Calculated properties

Calculations on carbon at an interstitial site neighboring substitutional carbon in diamond cubic silicon (charge 0, spin 1, about D2d symmetry, nucleus: Si with 4 Si at 2.35 to 2.36 Å, 9.24 Å from the atom with the most spin, mean of 8 alike) with r2SCAN on HSE06 geometries yield a net spin on the atom (in its Voronoi cell) of 0.004 electrons.